compound & symmetry & system & method & remark & result \\
\hline
amorphous In-Ga-Zn oxide (In:Ga:Zn = 2:1:2) & - & O atom (bonded to 3 In and 1 Zn at 2.10 to 2.24 Å), defect-free, quenched sample 6 & LAK on r²SCAN geometries & such values missed their lab check; a learned potential made the glass & ¹⁷O C_Q 2.00 MHz \\
Be1 Se1 & F-43m, #216 & brittle cleavage parallel to the (111) crystallographic plane, cut between atomic planes 2.24 Å apart, with Be outermost on one side and Se on the other & r²SCAN & - & normal traction T_n at rigid opening δ = 1.05 Å 17.0 GPa; normal traction T_n at rigid opening δ = 1.4 Å 14.3 GPa; normal traction T_n at rigid opening δ = 1.9 Å 10.1 GPa; normal traction T_n at rigid opening δ = 2.6 Å 4.20 GPa; normal traction T_n at rigid opening δ = 3.6 Å 1.30 GPa \\
gaseous BMe2(NMe3) & - & name: dimethyl(trimethylamine)boron & G0W0@ωB97X-D3(BJ)//ωB97X-D3(BJ) & not checked against measurements & binding energy of occupied level 1 counted down from the HOMO, degenerate levels counted once 5.2 eV; binding energy of occupied level 2 counted down from the HOMO, degenerate levels counted once 10.2 eV; binding energy of occupied level 3 counted down from the HOMO, degenerate levels counted once 11.0 eV; binding energy of occupied level 4 counted down from the HOMO, degenerate levels counted once 12.4 eV; binding energy of occupied level 5 counted down from the HOMO, degenerate levels counted once 12.7 eV; binding energy of occupied level 6 counted down from the HOMO, degenerate levels counted once 13.1 eV \\
amorphous Ga-Zn oxide (Ga:Zn = 2:1) & - & O atom (bonded to 2 Ga and 1 Zn; 3.37 Å from the defect) at interstitial H (charge -1; as a hydroxyl; nearest metals Ga at 2.5 Å, Zn at 2.6 Å, Ga at 2.7 Å, Zn at 2.7 Å and Zn at 2.9 Å) & HSE06 on r²SCAN geometries & such values missed their lab check; a learned potential made the glass; metals trap two of the electrons; includes a lasting rearrangement of the glass & ¹⁷O C_Q 4.46 MHz \\
α-Ga2O3 & - & Ag_i & r²SCAN with HSE06 band edges & a lower state may be missing & zero-phonon line energy E_ZPL for capture of an electron by the defect with charge +2 2.65 eV; Franck–Condon relaxation energy on electron trapping by the +2 charge state 1.06 eV; avg. phonon energy (e⁻ capture at q = +2) 69 meV; lower bound on the electron–phonon coupling strength (Huang–Rhys S) for electron capture at defect charge +2 15.3; classical energy barrier to non-radiative electron capture by the defect in charge state +2 0.60 eV; PL band width W(300 K) for electron capture by the +2 state 0.68 eV \\
AlN(10-10) with all Al on-top sites singly occupied by NH2 and all N on-top sites by H & - & band of the N-H stretch of hydrogen-bonded NH2 bonded to Al (one mode per cell) at the reacting site before the step N-H* + N-Hf(NH2)3* → (N)2Hf(NH2)2* + NH3 (earlier: HfCl4 binds at N-H and loses Cl as HCl, then NH3 replaces the grafted group's Cl with NH2, releasing HCl (three times)), 0.9 nm² cell & r²SCAN+rVV10 & rough for a hydrogen-bonded group & anharmonic wavenumber ν̃_anh (Morse approximation) 3216 cm⁻¹ \\
HCOOH* → CHOH* + O* on Ru(10-15) with 1.2 2,4-dimethylpentadienyl ligands per nm² preadsorbed & - & 1.69 nm² cell, dmpd: 2,4-dimethylpentadienyl & optB88-vdW//rev-vdW-DF2 & the same calculation in rev-vdW-DF2 missed its lab check on clean surfaces' barriers; the clean surface was searched harder than the layer; the clean surface's cell may differ in width & ΔE_a,app (covered − clean), with gas-phase reference states 0.06 eV \\
amorphous In-Ga-Zn-O (In:Ga:Zn = 1:2:1) & - & O atom (bonded to 2 In, 1 Ga and 1 Zn at 1.92 to 2.18 Å), defect-free, quenched sample 7 & LAK on r²SCAN geometries & such values missed their lab check; a learned potential made the glass; the sign means little, as η is near 1 & ¹⁷O C_Q -1.65 MHz \\
C & Fd-3m & interstitial H at the perfect 60° dislocation, Burgers vector 1/2⟨110⟩, line along ⟨110⟩, glide plane (111), core structure: glide set, with a 5/7 ring and its core atoms paired along the line, one defect per 10.1 Å of line & r²SCAN & - & d_NN(H), bulk, q = 0 1.13 Å; Löwdin charge of H in the bulk, charge state 0 0.22 e; Hirshfeld magnetic moment of H in the bulk in charge state 0 0.04 Bohr magnetons; relaxation volume in the bulk, charge state 0 5.0 Å3 \\
4H-SiC & - & Ga_Si-Sc_Si complex, 4H polytype, charge -1, spin 1/2, on the hexagonal site of Si and the quasi-cubic site of Si, about Cs symmetry, nucleus: Ga with 4 C at 1.98 to 2.00 Å, part of the defect, 2.0 Å from the atom with the most spin & DD-PBE0 on HSE06 geometries & - & C_Q(⁶⁹Ga) 15.9 MHz; spin density integrated over the atom's Voronoi cell 0.004 electrons \\
monoclinic HfO2 & P21/c, #14 & Mg_Hf-W_Hf complex, charge -2, spin 1, about C1 symmetry, nucleus: O with 2 Hf at 2.04 to 2.09 Å and 1 W at 2.06 Å, 2.06 Å from the atom with the most spin & r²SCAN on HSE06 geometries & in a test radical the isotropic part was over 25% off the all-electron value & isotropic hyperfine parameter a for ¹⁷O -2.37 MHz; anisotropic part b of the ¹⁷O hyperfine interaction (A∥ = a_iso + 2b) -2.66 MHz \\
bimolecular oxidative-addition reaction between Ru(CO)3(g) and HF(g) producing RuHF(CO)3(g) & - & - & CCSD(T)//ωB97X-D3(BJ) & the same calculation in ωB97M-V missed its lab check on activation energies; its basis overbinds saddles with such heavy atoms, so the barrier is probably too low & ΔH‡(298 K) relative to separated reactants on the singlet surface -9.5 kJ mol⁻¹ \\
antipolar orthorhombic (Pbca) Hf0.5Zr0.5O2 doped with 3.12 cat.% Be, charge-compensated by oxygen vacancies on 1.56% of the O sites & - & clamped to the polar phase's (001) plane at +2% biaxial strain, in its own lowest orientation, one quasi-random Zr16Hf15BeO63 cell & DFT-LDA & not checked against measurements & shortest axis of the pseudocubic unit cell 4.888 Å; b_pc (a_pc ≤ b_pc ≤ c_pc) 5.095 Å; longest pseudocubic lattice parameter 5.294 Å \\
diamond-cubic Ge & Fd-3m & vacancy of Ge next to interstitial F, at the measured lattice, charge 0, spin 1/2, about Cs symmetry, nucleus: Ge with 3 Ge at 2.46 to 2.57 Å and 1 F at 2.82 Å, 3.75 Å from the atom with the most spin, mean of 2 alike & PBEsol on HSE06 geometries & sensitive to the k-mesh & spin density integrated over the atom's Voronoi cell 0.018 electrons \\
reaction Ir(hfac)(CO)2* → Ir(CO)2* + hfac* on Ir(211) precovered with 7.7 NH per nm² & - & 1.82 nm² cell, hfac: hexafluoroacetylacetonate & harmonic transition-state theory on rev-vdW-DF2 & this method missed its lab check on clean surfaces' barriers; the barrier may be far too high, as the path may not begin at the reactant's lowest pose; DFT didn't follow the whole path; may be too fast, as any rise to the separated fragments isn't counted & log10 of the probability of reaction per impinging gas molecule at 300 °C, provided the layer does not block it 0.0 \\
the gas-phase oxygen transfer Ir(EtCp)(CO) + N2O → IrO(EtCp)(CO) + N2 & - & - & r²SCAN-D4//ωB97X-D3(BJ) & the same calculation in ωB97M-V missed its lab check on activation energies; strong spin-orbit coupling is left out; a far lower saddle may exist & ΔH_TS (298 K, singlet, step 1 of 2, vs. separated reactants) -41.2 kJ mol⁻¹ \\
HfN & Fm-3m & V on Hf's site, rich limits set by the pure elements or spontaneous vacancies, ignoring other compounds & optB86b-vdW on r²SCAN geometries & not checked against measurements & defect formation energy of dissolved V, Hf-rich chemical potentials, bulk V reference 1.33 eV; defect formation energy of dissolved V, N-rich chemical potentials, bulk V reference -0.33 eV \\
gaseous Si(nPr)Cl2 & - & name: dichloro(propyl)silicon & G0W0@ωB97X-D3(BJ)//ωB97X-D3(BJ) & not checked against measurements & binding energy of occupied level 13 counted down from the HOMO, degenerate levels counted once 14.5 eV; binding energy of occupied level 14 counted down from the HOMO, degenerate levels counted once 15.0 eV; binding energy of occupied level 15 counted down from the HOMO, degenerate levels counted once 16.4 eV; binding energy of occupied level 16 counted down from the HOMO, degenerate levels counted once 16.7 eV; binding energy of occupied level 17 counted down from the HOMO, degenerate levels counted once 17.2 eV; binding energy of occupied level 18 counted down from the HOMO, degenerate levels counted once 20.0 eV \\
As1 Ga1 & - & As_Ga-V_Ga complex, charge 0, spin 1/2, about C1 symmetry, nucleus: As with 3 Ga at 2.43 to 2.46 Å, with the most spin & HSE & probably depends on the cell's size & spin density integrated over the atom's Voronoi cell 0.482 electrons; s contribution to the site's PAW-sphere spin magnetisation 0.021 electrons; PAW-sphere p spin population of the atom 0.242 electrons; atomic d spin population ρ_d (PAW sphere) -0.001 electrons \\
an adatom of Au on free-standing monolayer WS2 (2H) under 2% biaxial tension & - & - & r²SCAN+rVV10 & not checked against measurements & binding energy of the free neutral atom to the sheet (positive if bound) 0.97 eV \\
ZrSiO4 & I41/amd & interstitial Zn, with the pure elements as reservoirs & r²SCAN with HSE06 band edges & a lower state may be missing; not checked against measurements & defect formation energy at mid-gap 2.26 eV; stable charge state q at midgap E_F 2 e \\
α-quartz SiO2 & P3221 & Ir on Si's site, charge -2, spin 1/2, about C1 symmetry, nucleus: O with 1 Si at 1.58 Å and 1 Ir at 2.03 Å, 2.03 Å from the atom with the most spin & DD-PBE0 on HSE06 geometries & the sign means little, as η is near 1 & ¹⁷O C_Q 3.82 MHz \\
Nb on Hf's site near the interface of monoclinic HfO2(001) on amorphous SiO2 & - & 1.0 Å into the monoclinic HfO2 from interface 2, at a site bonded to 7 O & r²SCAN & one site in one model; shallow levels aren't counted & favoured charge state with the Fermi level at the valence band edge of monoclinic HfO2 1 e; lowest-formation-energy charge state for E_F at the conduction band edge of m-HfO2 -1 e \\
the reactant complex of the gas-phase ligand exchange RhH2Cl + AlH3 → RhH3 + AlH2Cl & - & singlet & ωB97X-D3(BJ) & - & aluminum–chlorine distance for the bond that the reaction forms 4.45 Å; Al–Cl Mayer BO (bond made in the reaction) 0.04 \\